Computed values

Crystal  Space group  Case  Theory  Remark  Result
Ga3AlP4  P-43m  La on Al's site, an ordered alloy  r2SCAN  -  Bader charge on La for defect charge state q = 0 1.67 e
bare h-La₂O₃(0001) slab  -  top La atom (originally bonded to 6 O) carrying 3 CH3COO (the surface has 3 H on its O atoms), 1.20 nm² surface cell  r2SCAN+rVV10  a state may be metastable  Bader atomic charge of La 2.17 e; total Bader charge of the ligands -2.46 e; Δz(La), outward positive 0.14 Å; shortest La–surface bond length 2.31 Å; number of surface atoms still bonded to the La atom 5